Simulation summary

According to r2SCAN+rVV10, a lone Ru adatom on two epitaxial Nb monolayers strained to the in-plane lattice of the underlying Mo(110) (remark: the added element's arrangement is assumed) has a distance to the closest Nb atom at the energetically most favorable site of 2.40 angstrom, an elevation above the unadsorbed surface's outermost atom at the energetically lowest site of 1.75 angstrom, a Bader charge at the preferred adsorption site of -0.88 e and a magnitude of the adatom's Hirshfeld magnetic moment (spin only) at the lowest-energy site of 0.00 Bohr magnetons.